Q: What does DFT-r2SCAN give for polar orthorhombic (Pca21) ZrO2 (clamped to the polar phase's (001) plane at -2% biaxial strain, in its own lowest orientation) (remark: not checked against measurements)?
A: The total energy difference with respect to the Pca2_1 ferroelectric film is -21.9 meV per formula unit.

Task: estimate the DFT-r2SCAN result for polar orthorhombic (Pca21) HfO₂ with Mg on 3.12% of the cation sites and compensating vacancies on 1.56% of the O sites (clamped to the polar phase's (111) plane at +2% biaxial strain, in its own lowest orientation, one quasi-random Hf31MgO63 cell) (remark: not checked against measurements).
Answer: total energy difference with respect to the Pca2_1 ferroelectric film 0.0 meV per formula unit

Task: estimate the DFT-r2SCAN result for tetragonal HfO₂ (P42/nmc) whose O sites are 3.12% vacant, uncompensated (clamped to the polar phase's (111) plane at -2% biaxial strain, in its own lowest orientation, Hf32O62 cell) (remark: the same calculation in r2SCAN+rVV10 missed its lab check; the tetragonal cell is distorted, and is tetragonal only on average).
Answer: total energy difference with respect to the Pca2_1 ferroelectric film 28.8 meV per formula unit

Q: What does DFT (LDA) give for polar orthorhombic (Pca21) HfO2 (clamped to the polar phase's (101) plane at +2% biaxial strain, in its own lowest orientation) (remark: not checked against measurements)?
A: The total energy difference with respect to the Pca2_1 ferroelectric film is 0.0 meV per formula unit.

Task: estimate the HSE06 on r2SCAN+rVV10 geometries result for titanium-doped HfO₂ in the polar Pca2_1 phase, Ti on 6.25% of cation sites (clamped to the polar phase's (111) plane at +1% biaxial strain, in its own lowest orientation, one quasi-random Hf30Ti2O64 cell) (remark: not checked against measurements).
Answer: total energy difference with respect to the Pca2_1 ferroelectric film 0.1 meV per formula unit

Q: What does DFT-r2SCAN give for tetragonal (P42/nmc) Hf0.5Zr0.5O2 with Gd on 6.25% of the cation sites and compensating vacancies on 1.56% of the O sites (clamped to the polar phase's (001) plane at -1% biaxial strain, in its own lowest orientation, one quasi-random Hf15Zr15Gd2O63 cell) (remark: the same calculation in r2SCAN+rVV10 missed its lab check; the tetragonal cell is distorted, and is tetragonal only on average)?
A: The total energy difference with respect to the Pca2_1 ferroelectric film is 29.8 meV per formula unit.

Task: estimate the DFT-r2SCAN result for Y-substituted Pbca Hf₀.₅Zr₀.₅O₂ (antipolar orthorhombic), Y/(all cations) = 6.25%, compensating O vacancy site fraction = 1.56% (clamped to the polar phase's (111) plane at 0% biaxial strain, in its own lowest orientation, one quasi-random Hf15Zr15Y2O63 cell) (remark: not checked against measurements).
Answer: total energy difference with respect to the Pca2_1 ferroelectric film -9.2 meV per formula unit

Q: What does DFT-PBEsol give for cerium-doped HfO₂ in the polar Pca2_1 phase, Ce on 6.25% of cation sites (clamped to the polar phase's (001) plane at -3% biaxial strain, in its own lowest orientation, one quasi-random Hf30Ce2O64 cell) (remark: not checked against measurements)?
A: The total energy difference with respect to the Pca2_1 ferroelectric film is -61.4 meV per formula unit.

Q: What does r2SCAN+rVV10 give for La-substituted Pbca Hf₀.₅Zr₀.₅O₂ (antipolar orthorhombic), La/(all cations) = 6.25%, compensating O vacancy site fraction = 1.56% (clamped to the polar phase's (111) plane at -3% biaxial strain, in its own lowest orientation, one quasi-random Hf15Zr15La2O63 cell) (remark: not checked against measurements)?
A: The total energy difference with respect to the Pca2_1 ferroelectric film is -3.8 meV per formula unit.

Q: What does DFT-PBEsol give for polar orthorhombic (Pca21) HfO₂ with Ca on 3.12% of the cation sites and compensating vacancies on 1.56% of the O sites (clamped to the polar phase's (001) plane at +1% biaxial strain, in its own lowest orientation, one quasi-random Hf31CaO63 cell) (remark: not checked against measurements)?
A: The total energy difference with respect to the Pca2_1 ferroelectric film is -5.5 meV per formula unit.

Task: estimate the HSE06 on r2SCAN+rVV10 geometries result for ZrO₂ in the tetragonal P42/nmc phase with 6.25% cerium substitution on the cation sublattice (clamped to the polar phase's (001) plane at -2% biaxial strain, in its own lowest orientation, one quasi-random Zr30Ce2O64 cell) (remark: the same calculation in r2SCAN+rVV10 missed its lab check).
Answer: total energy difference with respect to the Pca2_1 ferroelectric film 10.9 meV per formula unit

Q: What does r2SCAN+rVV10 give for Sc-substituted Pbca Hf₀.₅Zr₀.₅O₂ (antipolar orthorhombic), Sc/(all cations) = 6.25%, compensating O vacancy site fraction = 1.56% (clamped to the polar phase's (111) plane at 0% biaxial strain, in its own lowest orientation, one quasi-random Hf15Zr15Sc2O63 cell) (remark: not checked against measurements)?
A: The total energy difference with respect to the Pca2_1 ferroelectric film is -13.7 meV per formula unit.

Task: estimate the DFT (LDA) result for m-phase ZrO₂ (P21/c) with a titanium content of 6.25% of all cations (clamped to the polar phase's (111) plane at +3% biaxial strain, in its own lowest orientation, one quasi-random Zr30Ti2O64 cell) (remark: not checked against measurements; the polar phase is strongly distorted).
Answer: total energy difference with respect to the Pca2_1 ferroelectric film -44.1 meV per formula unit

Task: estimate the HSE06 on r2SCAN+rVV10 geometries result for antipolar orthorhombic (Pbca) ZrO2 with Si on 6.25% of the cation sites (clamped to the polar phase's (001) plane at -2% biaxial strain, in its own lowest orientation, one quasi-random Zr30Si2O64 cell) (remark: not checked against measurements).
Answer: total energy difference with respect to the Pca2_1 ferroelectric film 10.3 meV per formula unit

Task: estimate the DFT (LDA) result for polar orthorhombic (Pca21) HfO2 with Ba on 3.12% of the cation sites and compensating vacancies on 1.56% of the O sites (clamped to the polar phase's (001) plane at -3% biaxial strain, in its own lowest orientation, one quasi-random Hf31BaO63 cell) (remark: not checked against measurements).
Answer: total energy difference with respect to the Pca2_1 ferroelectric film -62.7 meV per formula unit

Task: estimate the DFT-r2SCAN result for antipolar Pbca-Hf₀.₅Zr₀.₅O₂ with 6.25% of the host cations replaced by titanium (clamped to the polar phase's (111) plane at -3% biaxial strain, in its own lowest orientation, one quasi-random Hf15Zr15Ti2O64 cell) (remark: not checked against measurements).
Answer: total energy difference with respect to the Pca2_1 ferroelectric film -23.8 meV per formula unit

Q: What does DFT-PBEsol give for Ba-substituted Pbca ZrO₂ (antipolar orthorhombic), Ba/(all cations) = 3.12%, compensating O vacancy site fraction = 1.56% (clamped to the polar phase's (111) plane at +1% biaxial strain, in its own lowest orientation, one quasi-random Zr31BaO63 cell) (remark: not checked against measurements)?
A: The total energy difference with respect to the Pca2_1 ferroelectric film is -5.4 meV per formula unit.

Q: What does DFT-PBEsol give for germanium-doped Hf₀.₅Zr₀.₅O₂ in the polar Pca2_1 phase, Ge on 6.25% of cation sites (clamped to the polar phase's (111) plane at 0% biaxial strain, in its own lowest orientation, one quasi-random Hf15Zr15Ge2O64 cell) (remark: not checked against measurements)?
A: The total energy difference with respect to the Pca2_1 ferroelectric film is 0.0 meV per formula unit.

Task: estimate the DFT-PBEsol result for polar orthorhombic (Pca21) Hf₀.₅Zr₀.₅O₂ with Ga on 6.25% of the cation sites and compensating vacancies on 1.56% of the O sites (clamped to the polar phase's (111) plane at +2% biaxial strain, in its own lowest orientation, one quasi-random Hf15Zr15Ga2O63 cell) (remark: not checked against measurements).
Answer: total energy difference with respect to the Pca2_1 ferroelectric film 0.0 meV per formula unit

Task: estimate the DFT (LDA) result for Hf₀.₅Zr₀.₅O₂ in the tetragonal P42/nmc phase with 6.25% cerium substitution on the cation sublattice (clamped to the polar phase's (111) plane at +2% biaxial strain, in its own lowest orientation, one quasi-random Hf15Zr15Ce2O64 cell) (remark: the same calculation in r2SCAN+rVV10 missed its lab check; the tetragonal cell is distorted, and is tetragonal only on average).
Answer: total energy difference with respect to the Pca2_1 ferroelectric film 13.4 meV per formula unit

Q: What does DFT (LDA) give for Al-substituted Pbca Hf₀.₅Zr₀.₅O₂ (antipolar orthorhombic), Al/(all cations) = 6.25%, compensating O vacancy site fraction = 1.56% (clamped to the polar phase's (001) plane at 0% biaxial strain, in its own lowest orientation, one quasi-random Hf15Zr15Al2O63 cell) (remark: not checked against measurements)?
A: The total energy difference with respect to the Pca2_1 ferroelectric film is -1.2 meV per formula unit.

Q: What does DFT-r2SCAN give for antipolar orthorhombic (Pbca) Hf0.5Zr0.5O2 with Ca on 3.12% of the cation sites and compensating vacancies on 1.56% of the O sites (clamped to the polar phase's (001) plane at -2% biaxial strain, in its own lowest orientation, one quasi-random Zr16Hf15CaO63 cell) (remark: not checked against measurements)?
A: The total energy difference with respect to the Pca2_1 ferroelectric film is -41.8 meV per formula unit.

Task: estimate the DFT (LDA) result for ZrO₂:Gd (6.25 cat%) in the monoclinic P21/c phase with compensating V_O on 1.56% of sites (clamped to the polar phase's (111) plane at +2% biaxial strain, in its own lowest orientation, one quasi-random Zr30Gd2O63 cell) (remark: not checked against measurements).
Answer: total energy difference with respect to the Pca2_1 ferroelectric film -1.3 meV per formula unit

Task: estimate the DFT-PBEsol result for polar orthorhombic (Pca21) Hf0.5Zr0.5O2 (clamped to the polar phase's (111) plane at +3% biaxial strain, in its own lowest orientation, one quasi-random Hf16Zr16O64 cell) (remark: not checked against measurements).
Answer: total energy difference with respect to the Pca2_1 ferroelectric film 0.0 meV per formula unit

Q: What does r2SCAN+rVV10 give for polar orthorhombic (Pca21) ZrO₂ with Y on 6.25% of the cation sites and compensating vacancies on 1.56% of the O sites (clamped to the polar phase's (001) plane at -2% biaxial strain, in its own lowest orientation, one quasi-random Zr30Y2O63 cell) (remark: not checked against measurements)?
A: The total energy difference with respect to the Pca2_1 ferroelectric film is -24.4 meV per formula unit.

Q: What does HSE06 on r2SCAN+rVV10 geometries give for silicon-doped Hf₀.₅Zr₀.₅O₂ in the polar Pca2_1 phase, Si on 6.25% of cation sites (clamped to the polar phase's (111) plane at -1% biaxial strain, in its own lowest orientation, one quasi-random Hf15Zr15Si2O64 cell) (remark: not checked against measurements)?
A: The total energy difference with respect to the Pca2_1 ferroelectric film is 0.0 meV per formula unit.

Task: estimate the HSE06 on r2SCAN+rVV10 geometries result for charge-compensated Mg-doped tetragonal Hf₀.₅Zr₀.₅O₂ (P42/nmc) with Mg on 3.12% of cation sites and vacancies on 1.56% of O sites (clamped to the polar phase's (111) plane at 0% biaxial strain, in its own lowest orientation, one quasi-random Zr16Hf15MgO63 cell) (remark: the same calculation in r2SCAN+rVV10 missed its lab check).
Answer: total energy difference with respect to the Pca2_1 ferroelectric film 39.8 meV per formula unit

Task: estimate the DFT (LDA) result for polar orthorhombic (Pca21) ZrO₂ with Sr on 3.12% of the cation sites and compensating vacancies on 1.56% of the O sites (clamped to the polar phase's (111) plane at +1% biaxial strain, in its own lowest orientation, one quasi-random Zr31SrO63 cell) (remark: not checked against measurements).
Answer: total energy difference with respect to the Pca2_1 ferroelectric film 0.0 meV per formula unit